compound & space group & functional & remark & formation energy referenced to the R-3m phases of NiAl3 and NiIn3 [meV/atom] \\
\hline
Ni2AlIn5 & P2/m & GGA-PBE & doubtful: the cell and its end members may not have kept one structure & 88.61 \\